Simulation summary

- Ba2PO3N [Pnma], temp. 300 K: r²SCAN median phonon MFP for thermal transport 13 nm, median heat-carrier speed 2.3 km s⁻¹, median relaxation time of heat-carrying phonons 5.3 ps
- InZr2C MAX phase: r²SCAN percent expansion of the a axis for 1% volume expansion 0.31, Δc/c (%) per 1% ΔV/V 0.38
- In2Sr3P4 [Pnnm], holes: r²SCAN + spin-orbit coupling (remark: The undoped crystal's own electrons and holes change the coefficient by 10 μV/K or more up to 10¹⁸ per cm³ at 900 K, and the second set's often at heavier doping and lower temperature too. Those values hang on the gap, and on giving electrons and holes the same relaxation time. r2SCAN usually makes a gap too narrow. HSE06 gives these bands a gap of 1.33 eV) Seebeck coefficient at room temperature and a carrier concentration of 1e+18 cm⁻³ 445 μV K⁻¹, Seebeck coefficient at room temperature and a carrier concentration of 1e+19 cm⁻³ 255 μV K⁻¹, Seebeck coefficient at room temperature and a carrier concentration of 1e+20 cm⁻³ 114 μV K⁻¹, Seebeck coefficient at room temperature and a carrier concentration of 1e+21 cm⁻³ 44 μV K⁻¹
- B11 TiAg [P4/nmm], at 300 K: r²SCAN median group speed of heat-carrying modes in the direction of best heat conduction 1.9 km s⁻¹, median heat-carrier lifetime in the most thermally conductive direction 3.8 ps